Computed values

Task: estimate the DD-r2SCANH result for Rb2SeCl4IBr (I4mm) (+0.75% [100]/[001] shear strain).
Answer: calculated minimum direct band gap 3.566 eV

Task: estimate the WC result for Ca3Zn2Ga (P4/mmm) (+0.5% biaxial strain in the (100) plane).
Answer: DOS near EF (about ±0.2 eV) 0.514 states/eV per atom, strain energy 0.161 meV/atom and avg. in-plane stress (+ = tension) 0.316 GPa

Task: estimate the PET-OMAD-S (machine-learned potential) result for Li2MgHgAs2 (P-4m2).
Answer: E_f -0.53 eV/atom

Task: estimate the MACE-MPA-0 (machine-learned potential) result for CoNiAl5 (Cm).
Answer: cell volume per atom 13.8 A^3/atom

Q: What does r2SCAN+rVV10+SOC give for ZrPtS3Te (P3m1) ((0001) in-plane biaxial strain of +1%, no out-of-plane cell relaxation)?
A: The strain energy is 2.353 meV/atom and the avg. in-plane stress (+ = tension) is 1.672 GPa.

Q: What does r²SCAN give for SrTa2O6 (P-31m) (remark: without LO-TO splitting)?
A: The top zone-centre optical mode is 768 cm⁻¹.

Q: What does HSE06 give for MnBeZn2O4 (I-42m)?
A: The magnetic moment is 0.62 μB per atom.

Task: estimate the SevenNet-0 (machine-learned potential) result for Na2ThPbSeS3 (Pm).
Answer: B0 34 GPa